DFT results

[r2SCAN] K2LiRhH6 (space group P-3m1): K-site Vzz = 2.55 ×10²¹ V/m², asymmetry parameter of the electric field gradient at K = 0.00, size of the K NMR quadrupolar coupling CQ = 3.72 MHz, max. NQR freq. (K) = 1.86 MHz, Li-site Vzz = -0.31 ×10²¹ V/m², asymmetry parameter of the electric field gradient at Li = 0.00